First-principles data

Calculations on the transition state of the gas-phase protolysis Pt(MeCp)(CH3)2Cl + HCl → Pt(MeCp)(CH3)Cl2 + CH4 (singlet channel, step 2 out of 2) with ωB97X-D3(BJ) yield a distance between the Pt and C atoms whose bond is broken in the reaction of 2.74 Å, a Mayer bond index of the Pt-C bond that the reaction cleaves of 0.26, a distance between the H and Cl atoms whose bond is broken in the reaction of 2.42 Å, a Mayer bond index of the H-Cl bond that the reaction cleaves of 0.07, a Pt–Cl separation for the bond created by the reaction of 3.39 Å and a Mayer bond order for the platinum–chlorine bond established in the course of the reaction of 0.24.